First-principles data

## reaction Si$_{3}$H$_{8}$* → SiH$_{3}$SiH$_{2}$* + SiH$_{3}$* on Si-terminated Mo$_{3}$Si(110) whose surface already holds 3.0 CO per nm², slab cell with a surface area of 1.35 nm²
r2SCAN+rVV10//rev-vdW-DF2 results
remark: the same calculation in rev-vdW-DF2 missed its lab check on clean surfaces' barriers; an adsorbate has partly split
reverse reaction barrier with respect to separately adsorbed products: 1.73 eV

## decomposition of surface-bound MoF$_{6}$ to surface-bound MoF$_{5}$ and F on Mo(110) already carrying 10.7 F adatoms per nm², slab cell with a surface area of 1.12 nm²
optB88-vdW//rev-vdW-DF2 results
remark: the same calculation in rev-vdW-DF2 missed its lab check on clean surfaces' barriers; the layer rearranges into a higher form than its reference, and a lower one may exist; an adsorbed state may be short-lived; it may split as it lands; the layer has a lower arrangement that the search missed; DFT didn't follow the whole path
reverse reaction barrier with respect to separately adsorbed products: 1.29 eV